Computed values

Crystal  Symmetry  Case  Functional  Remark  Result
SrPdZnGa2  I-4m2  (100)-oriented surface, 8.7 Å thick  r²SCAN  doubtful  density of states within about 0.2 eV of the Fermi energy 0.553 states/eV per atom
Ti3V2N4  C2/m  (001) surface, 18.6 Å film  BEEF-vdW  -  density of states within about 0.2 eV of the Fermi energy 0.572 states/eV per atom
BaMnPF  P4/nmm  -  r²SCAN  -  density of states within about 0.2 eV of the Fermi energy 0.316 states/eV per atom; spin polarization near the Fermi level -51.44 %; max. atomic spin moment ms 4.311 Bohr magnetons
TiCo  Pnma  (100)-oriented surface, 7.8 Å thick  GGA-PBEsol  -  density of states within about 0.2 eV of the Fermi energy 0.908 states/eV per atom
SrRh2B2  Fddd  (010)-oriented surface, 4.7 Å thick  HSE06  doubtful  density of states within about 0.2 eV of the Fermi energy 0.425 states/eV per atom
TaNb6Mo2  C2/m  (100)-oriented surface, 9.7 Å thick  WC  -  density of states within about 0.2 eV of the Fermi energy 1.006 states/eV per atom
ScNiAlN  P4/nmm  (100)-oriented surface, 5.0 Å thick  r2SCAN+rVV10  -  density of states within about 0.2 eV of the Fermi energy 0.782 states/eV per atom
Sc5Al3  P4/mmm  (110)-oriented surface, 11.0 Å thick  v2-sregTM  -  density of states within about 0.2 eV of the Fermi energy 1.123 states/eV per atom
Ir2Ni3  R-3m  -  GGA-PBEsol  -  density of states within about 0.2 eV of the Fermi energy 1.665 states/eV per atom; spin polarization near the Fermi level -8.47 %; Hill-averaged shear modulus GH 139.8 GPa; polycrystalline Young's modulus (Hill) 359.5 GPa; elastic tensor component C11 519.8 GPa; elastic tensor component C12 206.8 GPa
SrNiCu2  R3m  -  rVV10  -  density of states within about 0.2 eV of the Fermi energy 0.479 states/eV per atom; average vF 5.162 10⁵ m/s
WCr5  C2/m  -  HSE06  -  density of states within about 0.2 eV of the Fermi energy 0.416 states/eV per atom
ZrPdIn2  Cmcm  (001) surface, 6.9 Å film  r²SCAN  -  density of states within about 0.2 eV of the Fermi energy 0.778 states/eV per atom
Au3CuIn  P21/c  (001)-oriented surface, 16.6 Å thick  BEEF-vdW  doubtful  density of states within about 0.2 eV of the Fermi energy 0.287 states/eV per atom
Sr2Ti2As2OF2  I4/mmm  -  r²SCAN  -  density of states within about 0.2 eV of the Fermi energy 0.381 states/eV per atom
RhCo3  P63/mmc  (0001)-oriented surface, 8.1 Å thick  r²SCAN  -  density of states within about 0.2 eV of the Fermi energy 0.576 states/eV per atom; spin polarization near the Fermi level -61.93 %; max. atomic spin moment ms 2.086 Bohr magnetons
Ta4Pt  I4/m  -  HSE06  -  density of states within about 0.2 eV of the Fermi energy 0.559 states/eV per atom
TaPt4  I4/m  (101) surface, 13.3 Å film  LDA  -  density of states within about 0.2 eV of the Fermi energy 0.848 states/eV per atom
FePdNi  I4mm  -  r²SCAN  -  density of states within about 0.2 eV of the Fermi energy 0.637 states/eV per atom; average vF 4.749 10⁵ m/s; spin polarization near the Fermi level -54.75 %; max. atomic spin moment ms 3.082 Bohr magnetons
Sc3Hf2NbN6  C2/m  (010)-oriented surface, 14.1 Å thick  BEEF-vdW  -  density of states within about 0.2 eV of the Fermi energy 0.443 states/eV per atom
Ti3MoGa2  P4/mmm  (110) surface, 9.0 Å film  r2SCAN+SOC  -  density of states within about 0.2 eV of the Fermi energy 0.893 states/eV per atom
Ta2AgF12  P-1  sheet, 2 layers  r2SCAN+SOC  -  density of states within about 0.2 eV of the Fermi energy 0.375 states/eV per atom
Ti3Se  I-4  (100) surface, 10.1 Å film  r2SCAN+SOC  -  density of states within about 0.2 eV of the Fermi energy 1.031 states/eV per atom
NbPdSi  Pnma  (010)-oriented surface, 3.7 Å thick  optB88-vdW  -  density of states within about 0.2 eV of the Fermi energy 0.802 states/eV per atom
Ba9In4  I4/m  (101) surface, 16.2 Å film  r²SCAN  -  density of states within about 0.2 eV of the Fermi energy 1.046 states/eV per atom